First-principles data

formula & symmetry & case & method & remark & result \\
\hline
triclinic ScTeSe & P1 & - & AM05 & - & DOS within ~0.4 eV of E$_F$ 0.347 states/eV per atom \\
monoclinic Sr$_2$CaAu$_3$Si$_6$ & C2/m & in the unit cell of Sr$_2$CaPd$_3$Si$_6$ & optB86b-vdW & - & DOS within ~0.4 eV of E$_F$ 0.273 states/eV per atom \\
Ni6SnSb & P-6m2 & - & PBEsol & - & DOS within ~0.4 eV of E$_F$ 0.774 states/eV per atom; G$_H$ 73.50 GPa; Young's modulus E in the Hill approximation 195.6 GPa; highest Γ-point phonon frequency of the simulation cell 270.0 cm-1; mixing energy relative to Ni$_3$Sn and Ni$_3$Sb in the P63/mmc structure -4.055 meV/atom; Poisson's ratio (Hill) 0.330 \\
monoclinic InGa$_2$ & C2/m & - & r2SCAN & - & DOS within ~0.4 eV of E$_F$ 0.399 states/eV per atom \\
monoclinic Ta$_2$Ag$_3$Pd & Pm & - & LDA & - & DOS within ~0.4 eV of E$_F$ 0.568 states/eV per atom \\
cubic Sr$_3$MgO & Pm$\bar{3}$m & - & r2SCAN & - & DOS within ~0.4 eV of E$_F$ 0.644 states/eV per atom; highest Γ-point phonon frequency of the simulation cell 201.0 cm-1 \\
YAgAl & P-6m2 & - & rSCAN & - & DOS within ~0.4 eV of E$_F$ 0.520 states/eV per atom \\
tetragonal TaV$_3$Rh$_4$ & I4/mmm & - & HSE06 & - & DOS within ~0.4 eV of E$_F$ 0.786 states/eV per atom; highest Γ-point phonon frequency of the simulation cell 265.5 cm-1; mixing energy relative to VRh and TaRh in the P4/mmm structure 6.389 meV/atom \\
orthorhombic BaAgGe$_3$ & Fmm2 & - & vdW-DF-cx & - & DOS within ~0.4 eV of E$_F$ 0.297 states/eV per atom \\
tetragonal Sr$_4$Ir$_4$CdInSi$_2$ & I4mm & - & r2SCAN & - & DOS within ~0.4 eV of E$_F$ 0.375 states/eV per atom; highest Γ-point phonon frequency of the simulation cell 382.7 cm-1; mixing energy relative to Sr$_2$Ir$_2$InSi and Sr$_2$Ir$_2$CdSi in the P4mm structure 0.793 meV/atom \\
orthorhombic Ti$_3$Fe$_3$Ir$_3$InGa$_2$ & Imm2 & - & SOGGA & - & DOS within ~0.4 eV of E$_F$ 0.391 states/eV per atom; mixing energy relative to TiFeIrGa and TiFeIrIn in the F$\bar{4}$3m structure 9.014 meV/atom \\
trigonal ordered Ga$_{2.5}$Al$_{0.5}$N$_2$Sb & P3m1 & - & r2SCAN & doubtful & DOS within ~0.4 eV of E$_F$ 0.207 states/eV per atom \\
triclinic SnWS$_4$ & P1 & - & optB88-vdW & - & DOS within ~0.4 eV of E$_F$ 0.397 states/eV per atom \\
tetragonal Zr$_3$Sc$_3$Ru$_2$Pd$_4$ & I4/mmm & -1.6% equibiaxial strain in (110) & TM & - & DOS within ~0.4 eV of E$_F$ 0.692 states/eV per atom \\
Cd3Y6Al2In & Immm & - & vdW-DF2 & - & DOS within ~0.4 eV of E$_F$ 0.715 states/eV per atom \\
triclinic TaCo$_2$ & P$\bar{1}$ & - & r2SCAN & doubtful: the cell isn't fully relaxed & DOS within ~0.4 eV of E$_F$ 0.541 states/eV per atom; degree of spin polarisation around E$_F$ 15.95 %; largest local spin magnetic moment μ$_{spin}$ 1.541 μ_B \\
orthorhombic V$_2$HfWS$_8$ & Pmm2 & in the unit cell of V$_2$TiWS$_8$ & HSE06+D3(BJ) & - & DOS within ~0.4 eV of E$_F$ 0.141 states/eV per atom; degree of spin polarisation around E$_F$ 27.95 %; largest local spin magnetic moment μ$_{spin}$ 0.971 μ_B \\
triclinic ordered SrMo$_{0.5}$W$_{0.5}$O$_3$ & P$\bar{1}$ & - & PBEsol & - & DOS within ~0.4 eV of E$_F$ 0.346 states/eV per atom; highest Γ-point phonon frequency of the simulation cell 741.6 cm-1 \\
monoclinic Ca$_2$VNi$_2$ & C2/m & - & PBEsol & - & DOS within ~0.4 eV of E$_F$ 0.921 states/eV per atom; G$_H$ 29.47 GPa; Young's modulus E in the Hill approximation 77.18 GPa; highest Γ-point phonon frequency of the simulation cell 248.2 cm-1; largest local spin magnetic moment μ$_{spin}$ 1.576 μ_B; Poisson's ratio (Hill) 0.309 \\
A15 V3Pd & Pm-3n & - & SCAN & - & DOS within ~0.4 eV of E$_F$ 1.208 states/eV per atom \\
orthorhombic Sr$_4$NiPtCu$_2$P$_4$ & Imm2 & +2% equibiaxial strain in (001) & PBEsol & doubtful & DOS within ~0.4 eV of E$_F$ 0.329 states/eV per atom \\
fluorite-type PtSn2 & Fm-3m & - & r2SCAN & doubtful & DOS within ~0.4 eV of E$_F$ 0.393 states/eV per atom \\
hexagonal vanadium diboride & - & - & LDA (VWN) & - & DOS within ~0.4 eV of E$_F$ 0.404 states/eV per atom \\
rhombohedral aluminum & R$\bar{3}$m & - & WC & - & DOS within ~0.4 eV of E$_F$ 0.393 states/eV per atom \\